DFT results

With GGA-PBEsol, we obtain for a neutral indium-site vacancy (site 2 of 2) in ordered Sc0.25In0.75N [P4/mmm] (biaxially strained by -3% in the (001) plane, cell of 32 atoms) an average nearest-neighbor outward relaxation at the defect site of 0.116 angstrom and a maximum atomic displacement in the host lattice of 0.153 angstrom.

Calculations on a neutral nickel-site vacancy (next to 4 Fe, 4 Ni and 4 Pd) in Ni3Pd3FeMn [P-4m2] (supercell of 32 atoms) with GGA-PBEsol yield an average nearest-neighbor outward relaxation at the defect site of -0.021 angstrom and a maximum atomic displacement in the host lattice of 0.078 angstrom.

With GGA-PBE, we obtain for a neutral germanium-site vacancy in ordered MgSn0.5Ge0.5O3 [R3] (supercell of 40 atoms) an average nearest-neighbor outward relaxation at the defect site of 0.243 angstrom and a maximum atomic displacement in the host lattice of 0.299 angstrom.

Calculations on neutral antisite aluminum on the gallium sublattice in ordered Ga0.4Al0.6 [Immm] (supercell of 35 atoms) with GGA-PBEsol yield an average nearest-neighbor outward relaxation at the defect site of -0.011 angstrom and a maximum atomic displacement in the host lattice of 0.021 angstrom.

Calculations on a neutral germanium-site vacancy in α-quartz GeO2 (supercell of 27 atoms) with GGA-PBE yield an average nearest-neighbor outward relaxation at the defect site of -0.246 angstrom and a maximum atomic displacement in the host lattice of 0.626 angstrom.

With GGA-PBEsol, we obtain for a neutral tin-site vacancy in cubic SnBaO3 [Pm-3m] (supercell of 40 atoms) an average nearest-neighbor outward relaxation at the defect site of 0.095 angstrom and a maximum atomic displacement in the host lattice of 0.126 angstrom.

With GGA-PBEsol, we obtain for a neutral Zn vacancy (site 2 of 2) in 4H-ZnS [P63mc] (32-atom cell) an average nearest-neighbor outward relaxation at the defect site of -0.065 angstrom and a maximum atomic displacement in the host lattice of 0.114 angstrom.

Calculations on neutral antisite aluminum on the titanium sublattice in Al6TaTi [Cmmm] (supercell of 32 atoms) with GGA-PBEsol yield an average nearest-neighbor outward relaxation at the defect site of 0.037 angstrom and a maximum atomic displacement in the host lattice of 0.045 angstrom.

Calculations on a neutral gold-site vacancy in L12 Au3Pd [Pm-3m] (supercell of 32 atoms) with GGA-PBEsol yield an average nearest-neighbor outward relaxation at the defect site of -0.045 angstrom and a maximum atomic displacement in the host lattice of 0.065 angstrom.

Calculations on a neutral chromium-site vacancy in CrB [Cmcm] (supercell of 24 atoms) with r²SCAN yield an average nearest-neighbor outward relaxation at the defect site of -0.041 angstrom and a maximum atomic displacement in the host lattice of 0.048 angstrom.

With DFT-LDA, we obtain for a neutral oxygen-site vacancy (site 1 of 3) in Ta2O5 [Pbam] (supercell of 28 atoms) an average nearest-neighbor outward relaxation at the defect site of -0.002 angstrom and a maximum atomic displacement in the host lattice of 0.270 angstrom.

With r²SCAN, we obtain for a neutral aluminum-site vacancy (site 3 of 3) in Al2O3 [R-3] (supercell of 40 atoms) an average nearest-neighbor outward relaxation at the defect site of 0.133 angstrom and a maximum atomic displacement in the host lattice of 0.180 angstrom.

With GGA-PBE, we obtain for neutral antisite germanium on the silicon sublattice (site 1 of 2) in ordered Ge0.4Si0.6O2 [C2] (supercell of 30 atoms) an average nearest-neighbor outward relaxation at the defect site of 0.073 angstrom and a maximum atomic displacement in the host lattice of 0.533 angstrom.

With GGA-PBEsol, we obtain for a neutral Hf vacancy in HfSiC2 [P63mc] (32-atom cell) an average nearest-neighbor outward relaxation at the defect site of 0.048 angstrom and a maximum atomic displacement in the host lattice of 0.148 angstrom.

Calculations on a neutral Sn vacancy (site 2 of 2) in HfSn2GeO8 [Cmm2] (24-atom cell) with DFT-LDA yield an average nearest-neighbor outward relaxation at the defect site of 0.151 angstrom and a maximum atomic displacement in the host lattice of 0.374 angstrom.

With GGA-PBE, we obtain for a neutral nitrogen-site vacancy in alpha-LiSiNO (supercell of 32 atoms) an average nearest-neighbor outward relaxation at the defect site of -0.087 angstrom and a maximum atomic displacement in the host lattice of 0.385 angstrom.

Calculations on a neutral oxygen-site vacancy (site 2 of 3) in ordered BaZr0.5Ti0.5O3 [Fm-3m] (supercell of 30 atoms) with GGA-PBEsol yield an average nearest-neighbor outward relaxation at the defect site of 0.058 angstrom and a maximum atomic displacement in the host lattice of 0.072 angstrom.

With GGA-PBEsol, we obtain for a neutral arsenic-site vacancy in NiAgSrAs2 [I-4m2] (biaxially strained by +2% in the (001) plane, cell of 25 atoms) an average nearest-neighbor outward relaxation at the defect site of -0.292 angstrom and a maximum atomic displacement in the host lattice of 0.921 angstrom.

With GGA-PBEsol, we obtain for a neutral C vacancy in Zr3CN2 [P-3m1] (24-atom cell) an average nearest-neighbor outward relaxation at the defect site of 0.064 angstrom and a maximum atomic displacement in the host lattice of 0.065 angstrom.

With GGA-PBE, we obtain for a neutral boron-site vacancy in GaBP2 [R3m] (+1.6% equibiaxial strain in (0001) ∥ cubic {111}, supercell size: 28 atoms) an average nearest-neighbor outward relaxation at the defect site of 0.032 angstrom and a maximum atomic displacement in the host lattice of 0.536 angstrom.

Calculations on a neutral chlorine-site vacancy (next to 2 Br, 4 Cl, 4 Cs and 4 Rb) in Rb3Cs3Cl3IBr2 [Cmm2] (supercell of 36 atoms) with GGA-PBEsol yield an average nearest-neighbor outward relaxation at the defect site of 0.026 angstrom and a maximum atomic displacement in the host lattice of 0.076 angstrom.

Calculations on a neutral nitrogen-site vacancy in sinoite (Si2N2O) (supercell of 30 atoms) with GGA-PBEsol yield an average nearest-neighbor outward relaxation at the defect site of -0.085 angstrom and a maximum atomic displacement in the host lattice of 0.299 angstrom.

With GGA-PBEsol, we obtain for a neutral platinum-site vacancy in NiPt2Fe [P4/mmm] (supercell of 32 atoms) an average nearest-neighbor outward relaxation at the defect site of -0.055 angstrom and a maximum atomic displacement in the host lattice of 0.107 angstrom.

Calculations on a neutral titanium-site vacancy in VTiHfN3 [P3m1] (supercell of 24 atoms) with r²SCAN yield an average nearest-neighbor outward relaxation at the defect site of 0.065 angstrom and a maximum atomic displacement in the host lattice of 0.194 angstrom.